Calculated properties

DFT (r2SCAN) gives HfO6PbSrTi in F-43m (remark: doubtful) a directionally averaged hole effective mass (harmonic mean) of 1.457 m0.